crystal; case; theory; length of the new Si-Si bond in the product [Å]; newly formed H–Si bond distance in the final state [angstrom]
(2×1)-reconstructed Si(001) slab with the remaining surface sites capped by H atoms; reaction Si3H8(g) → Si3H7* + H* (dissociative adsorption) at the two atoms of one dimer (bare Si and bare Si), 2.36 nm² surface cell; r2SCAN+rVV10; 2.34; 1.49